First-principles data

r2SCAN meta-GGA predicts that Cu$_{10}$La$_{20}$Ta$_{19}$Zr$_{51}$ metallic glass (remark: a learned potential made the glass; the alloy has partly unmixed) has a harmonic c$_{V}$ at 500 K of 0.214 J/(g K) and a harmonic c$_{V}$ at 600 K of 0.215 J/(g K).
r2SCAN+rVV10 predicts that amorphous Sn68In16Zn16 oxide (remark: a learned potential made the glass) has a harmonic c$_{V}$ at 500 K of 0.448 J/(g K) and a harmonic c$_{V}$ at 600 K of 0.462 J/(g K).
r2SCAN meta-GGA gives Ge$_{22}$Nb$_{78}$ metallic glass (remark: a learned potential made the glass) a harmonic c$_{V}$ at 500 K of 0.276 J/(g K) and a harmonic c$_{V}$ at 600 K of 0.278 J/(g K).
r2SCAN+rVV10 predicts that amorphous Si91B9 at 2.336 g/cm³ (remark: a learned potential made the glass) has a harmonic c$_{V}$ at 500 K of 0.860 J/(g K) and a harmonic c$_{V}$ at 600 K of 0.882 J/(g K).